Simulation summary

1. RuVO4 (I41md): DFT (r2SCAN) compression modulus 241 GPa
2. Zn3Sn2P4Te (Cmc21): hybrid DFT (HSE06) calculated minimum direct band gap 0.84 eV
3. Mo2O3(PO4)2 (Fmm2), temperature: 300: DFT (r2SCAN) c-axis κ_lat at 300 K from first-principles Boltzmann transport (r²SCAN) 1.29 W/m-K
4. Ca2GaAlO5(010) (Ima2): DFT (r2SCAN) specific surface energy 1.42 J m-2
5. Rb6Ni5O9(O2) (P-1): r2SCAN+U calculated minimum direct band gap 0.92 eV, calculated band gap including spin-orbit coupling 0.91 eV
6. ZrGeSi (Cmcm): DFT (r2SCAN) ρ 6.07 g/cm^3, formation energy with respect to competing phases 6 meV per atom, crystal binding energy relative to isolated atoms 5.39 eV/atom, density of states at the Fermi energy 0.20 per eV per atom
7. Bi2Ti2O7 (P21), temperature: 300: PET-MAD, anharmonic (SCPH), static frequency at 300 K, on a structure that the potential relaxed and DFT didn't static frequency of the lowest-lying zone-centre optic mode at 300 K by SCPH with a machine-learning interatomic potential 32 cm^-1
8. Mo4N3 (Imm2): DFT (r2SCAN) net magnetization 0.00 μB/atom
9. CaNi2Si2 (I4/mmm): DFT (r2SCAN) slope of wavenumber versus pressure for the highest mode at the Brillouin zone centre 4.28 cm⁻¹ per GPa, mode Grüneisen parameter of the highest-frequency zone-center phonon 1.35, dω/dP of the highest Raman-active mode 3.94 cm⁻¹ per GPa, min. mode Gruneisen parameter at Γ (wavenumbers over 50 cm⁻¹) 1.19, bulk modulus under hydrostatic pressure 112 GPa, highest Γ-point phonon frequency without LO–TO splitting 358 cm^-1
10. SrMg2Sb2 (P-3m1): DFT (r2SCAN) net magnetization 0.00 μB/atom
11. Pd4O2BrCl3 (Imm2): DFT (r2SCAN) shear modulus μ 13 GPa, Young modulus 36 GPa
12. NbTeI3 (P2/c): r2SCAN+rVV10 enthalpy of formation -0.55 eV/atom